First-principles data

r²SCAN-D4//ωB97X-D3(BJ) gives the gas-phase dissociative electron attachment e⁻ + SbH2Cl → SbH2⁻ + Cl (remark: not checked against measurements) a thermodynamic energy threshold E_thr at 0 K of 1.92 eV.
r²SCAN-D4//ωB97X-D3(BJ) gives the gas-phase dissociative ionization e⁻ + PCl2(SH) → PCl(SH) + Cl⁺ + 2 e⁻ (remark: not checked against measurements) a thermodynamic energy threshold E_thr at 0 K of 16.23 eV.
r²SCAN-D4//ωB97X-D3(BJ) gives the gas-phase dissociative electron attachment e⁻ + NbF5(NH3) → NbF4(NH3) + F⁻ (remark: not checked against measurements) a thermodynamic energy threshold E_thr at 0 K of 2.42 eV.
PBE0-D3(BJ)//ωB97X-D3(BJ) gives the gas-phase dissociative ionization e⁻ + WHCl → WH⁺ + Cl + 2 e⁻ (remark: not checked against measurements) a thermodynamic energy threshold E_thr at 0 K of 12.44 eV.
r²SCAN-D4//ωB97X-D3(BJ) predicts that the gas-phase dissociative ionization e⁻ + TaMeCl3 → TaMeCl2 + Cl⁺ + 2 e⁻ (remark: not checked against measurements; a ground state's spin is unsure) has a thermodynamic energy threshold E_thr at 0 K of 17.74 eV.
B2GP-PLYP-D3(BJ)//ωB97X-D3(BJ) predicts that the gas-phase dissociative electron attachment e⁻ + NbEtCl4 → NbEtCl3 + Cl⁻ (remark: not checked against measurements) has a thermodynamic energy threshold E_thr at 0 K of -0.22 eV.
B2GP-PLYP-D3(BJ)//ωB97X-D3(BJ) predicts that the gas-phase dissociative electron attachment e⁻ + W(iPr)Cl5 → WCl5⁻ + iPr (remark: not checked against measurements) has a thermodynamic energy threshold E_thr at 0 K of -2.24 eV.
r²SCAN-D4//ωB97X-D3(BJ) gives the gas-phase dissociative ionization e⁻ + InEt(hmds) → InEt + hmds⁺ (rearranged) + 2 e⁻ (hmds: bis(trimethylsilyl)amido) (remark: not checked against measurements) a thermodynamic energy threshold E_thr at 0 K of 7.90 eV.
B2GP-PLYP-D3(BJ)//ωB97X-D3(BJ) predicts that the gas-phase dissociative ionization e⁻ + LaHEt2 → LaHEt + C2H5⁺ + 2 e⁻ (remark: not checked against measurements) has a thermodynamic energy threshold E_thr at 0 K of 10.75 eV.
B2GP-PLYP-D3(BJ)//ωB97X-D3(BJ) predicts that H atom elimination from TaHF3 upon gas-phase electron capture to leave the TaF3⁻ anion (remark: not checked against measurements) has a thermodynamic energy threshold E_thr at 0 K of 1.79 eV.
ωB97M-V//ωB97X-D3(BJ) predicts that the gas-phase dissociative ionization e⁻ + HfF3(NMe2) → HfF3⁺ + NMe2 + 2 e⁻ (remark: not checked against measurements) has a thermodynamic energy threshold E_thr at 0 K of 12.12 eV.
ωB97M-V//ωB97X-D3(BJ) predicts that the gas-phase ion-pair formation e⁻ + 4-ClC6H4NH2 → C6H4Cl⁺ (SMILES Clc1cc[c]cc1) + NH2⁻ + e⁻ (parent molecule: 4-chloroaniline) (remark: not checked against measurements) has a thermodynamic energy threshold E_thr at 0 K of 12.20 eV.
PBE0-D3(BJ)//ωB97X-D3(BJ) gives the gas-phase dissociative ionization e⁻ + HfCl3(OEt) → HfCl2(OEt) + Cl⁺ + 2 e⁻ (remark: not checked against measurements) a thermodynamic energy threshold E_thr at 0 K of 18.22 eV.
PBE0-D3(BJ)//ωB97X-D3(BJ) predicts that the gas-phase dissociative ionization e⁻ + MoO2Cl(OiPr) → MoO2(OiPr) + Cl⁺ + 2 e⁻ (remark: not checked against measurements) has a thermodynamic energy threshold E_thr at 0 K of 17.28 eV.
ωB97M-V//ωB97X-D3(BJ) gives the gas-phase dissociative electron attachment e⁻ + GaPhCl2 → GaCl2 + Ph⁻ (remark: not checked against measurements) a thermodynamic energy threshold E_thr at 0 K of 2.55 eV.
PBE0-D3(BJ)//ωB97X-D3(BJ) gives the gas-phase ion-pair formation e⁻ + SnMe(NH2)3 → SnMe(NH2)2⁺ + NH2⁻ + e⁻ (remark: not checked against measurements) a thermodynamic energy threshold E_thr at 0 K of 8.79 eV.